Computed values

Calculations on tetrakis(tert-butoxo)hafnium adsorbed on a full inhibitor layer of acetylacetone (enol) (bound by Hacac → C5H7O2* + ½ H2; 2.5 per nm²) on bare Ru(0001) (1.57 nm² cell) with transition-state theory on optB88-vdW//r²SCAN+rVV10 (remark: not checked against measurements; with estimated vibrations) yield a Arrhenius activation energy of molecular desorption (250 °C) of 1.37 eV, a log10 of the rate constant of molecular desorption in s⁻¹ (150 °C) of 4.5, a log10 of the rate constant of molecular desorption in s⁻¹ (250 °C) of 7.6 and a log10 of the rate constant of molecular desorption in s⁻¹ (350 °C) of 9.7.

Calculations on trichloro(propyl)silane adsorbed on amorphous Si₃N₄ with surface densities of 4.3 NH₂ and 4.3 NH per nm² (in-plane cell area 1.16 nm²) with transition-state theory on optB88-vdW//r²SCAN+rVV10 (remark: not checked against measurements; one patch of a glass that a learned potential made; the slab has a lower form) yield a Arrhenius activation energy of molecular desorption (250 °C) of 0.71 eV, a log10 of the rate constant of molecular desorption in s⁻¹ (150 °C) of 8.9, a log10 of the rate constant of molecular desorption in s⁻¹ (250 °C) of 10.6, a log10 of the rate constant of molecular desorption in s⁻¹ (350 °C) of 11.7 and a log10 of the rate constant of molecular desorption in s⁻¹ (450 °C) of 12.4.

With transition-state theory on ωB97M-V//r²SCAN+rVV10, we obtain for tetrakis(dimethylamido)hafnium adsorbed on a full inhibitor layer of pivalic acid (bound by tBuCOOH + OH* → C5H9O2* + H2O; 2.8 per nm²), less one molecule per cell, on amorphous SiO₂ surface with an OH density of 4.1 nm⁻² (in-plane cell area 1.45 nm²) (remark: not checked against measurements; one patch of a glass that a learned potential made; the slab has a lower form; with estimated vibrations) a Arrhenius activation energy of molecular desorption (250 °C) of 0.97 eV, a log10 of the rate constant of molecular desorption in s⁻¹ (150 °C) of 7.6, a log10 of the rate constant of molecular desorption in s⁻¹ (250 °C) of 9.8 and a log10 of the rate constant of molecular desorption in s⁻¹ (350 °C) of 11.3.

With transition-state theory on optB88-vdW//r²SCAN+rVV10, we obtain for 1,3-dimethylimidazol-2-ylidene adsorbed on amorphous HfO2 with 6.7 OH per nm² (1.19 nm² cell) (remark: not checked against measurements; one patch of a glass that a learned potential made) a Arrhenius activation energy of molecular desorption (250 °C) of 1.60 eV, a log10 of the rate constant of molecular desorption in s⁻¹ (150 °C) of -1.3, a log10 of the rate constant of molecular desorption in s⁻¹ (250 °C) of 2.4, a log10 of the rate constant of molecular desorption in s⁻¹ (350 °C) of 4.8 and a log10 of the rate constant of molecular desorption in s⁻¹ (450 °C) of 6.6.

With transition-state theory on r²SCAN+rVV10, we obtain for MoCl5 adsorbed on a full inhibitor layer of CF3C2H4SH (bound by CF3C2H4SH + OH* → C3H4SF3* + H2O; 2.7 per nm²), less one molecule per cell, on amorphous Al₂O₃ surface with an OH density of 7.2 nm⁻² (in-plane cell area 1.11 nm²) (remark: not checked against measurements; one patch of a glass that a learned potential made; the slab has a lower form; with estimated vibrations) a Arrhenius activation energy of molecular desorption (400 °C) of 1.85 eV, a log10 of the prefactor of molecular desorption in s⁻¹ (400 °C) of 19.4, a log10 of the rate constant of molecular desorption in s⁻¹ (250 °C) of 1.6, a log10 of the rate constant of molecular desorption in s⁻¹ (400 °C) of 5.6 and a log10 of the rate constant of molecular desorption in s⁻¹ (550 °C) of 8.1.

Calculations on hexamethyldisilazane adsorbed on Cu(111) (clean surface) (in-plane cell area 0.88 nm²) with transition-state theory on r²SCAN+rVV10 (remark: crowded by its periodic images) yield a Arrhenius activation energy of molecular desorption (250 °C) of 0.77 eV, a log10 of the prefactor of molecular desorption in s⁻¹ (250 °C) of 16.3, a log10 of the rate constant of molecular desorption in s⁻¹ (150 °C) of 7.1, a log10 of the rate constant of molecular desorption in s⁻¹ (250 °C) of 8.9, a log10 of the rate constant of molecular desorption in s⁻¹ (350 °C) of 10.0 and a log10 of the rate constant of molecular desorption in s⁻¹ (450 °C) of 10.9.

Calculations on MoO2Cl2 adsorbed on a full inhibitor layer of butanal (bound by butanal → C4H7O* + ½ H2; 5.6 per nm²), less one molecule per cell, on TiN(100) (clean surface) (in-plane cell area 1.78 nm²) with transition-state theory on optB88-vdW//r²SCAN+rVV10 (remark: not checked against measurements; with estimated vibrations) yield a Arrhenius activation energy of molecular desorption (400 °C) of 1.79 eV, a log10 of the rate constant of molecular desorption in s⁻¹ (250 °C) of 1.9, a log10 of the rate constant of molecular desorption in s⁻¹ (400 °C) of 5.7 and a log10 of the rate constant of molecular desorption in s⁻¹ (550 °C) of 8.2.

Calculations on tetrakis(dimethylamido)hafnium adsorbed on a full inhibitor layer of aniline (bound by aniline + OH* → C6H6N* + H2O; 3.8 per nm²), less one molecule per cell, on Ru(0001) surface covered by disordered RuO₂ with 3.8 OH/nm² (Ru native-oxide model) (in-plane cell area 1.57 nm²) with transition-state theory on r²SCAN+rVV10 (remark: not checked against measurements; one patch of a glass that a learned potential made; with estimated vibrations) yield a Arrhenius activation energy of molecular desorption (250 °C) of 0.90 eV, a log10 of the prefactor of molecular desorption in s⁻¹ (250 °C) of 19.1, a log10 of the rate constant of molecular desorption in s⁻¹ (150 °C) of 8.3, a log10 of the rate constant of molecular desorption in s⁻¹ (250 °C) of 10.4 and a log10 of the rate constant of molecular desorption in s⁻¹ (350 °C) of 11.8.

With transition-state theory on r²SCAN+rVV10, we obtain for tricarbonyl(trimethylenemethane)ruthenium adsorbed on a full inhibitor layer of ethanol (bound by EtOH + OH* → C2H5O* + H2O; 4.1 per nm²) on amorphous TiO₂ surface with an OH density of 4.1 nm⁻² (in-plane cell area 1.46 nm²) (remark: not checked against measurements; one patch of a glass that a learned potential made; with estimated vibrations) a Arrhenius activation energy of molecular desorption (250 °C) of 0.59 eV, a log10 of the prefactor of molecular desorption in s⁻¹ (250 °C) of 17.6, a log10 of the rate constant of molecular desorption in s⁻¹ (150 °C) of 10.5, a log10 of the rate constant of molecular desorption in s⁻¹ (250 °C) of 11.9 and a log10 of the rate constant of molecular desorption in s⁻¹ (350 °C) of 12.8.

Calculations on tetrakis(dimethylamido)hafnium adsorbed on a full inhibitor layer of (diethylamino)trimethylsilane (bound by SiMe3(NEt2) → SiC7H18N* + ½ H2; 2.0 per nm²) on W(110) (clean surface) (in-plane cell area 1.48 nm²) with transition-state theory on r²SCAN+rVV10 (remark: not checked against measurements; with estimated vibrations) yield a Arrhenius activation energy of molecular desorption (250 °C) of 0.73 eV, a log10 of the prefactor of molecular desorption in s⁻¹ (250 °C) of 19.1, a log10 of the rate constant of molecular desorption in s⁻¹ (150 °C) of 10.4 and a log10 of the rate constant of molecular desorption in s⁻¹ (250 °C) of 12.1.